Computed values

r2SCAN+rVV10 gives aluminum-site manganese in cubic AlSb a dNN(Mn–Sb) at q = 0 of 2.66 Å, a Mn off-site displacement, q = 0 of 0.05 Å, a dNN(Mn–Sb) at q = -1 of 2.67 Å and a Mn off-site displacement, q = -1 of 0.06 Å.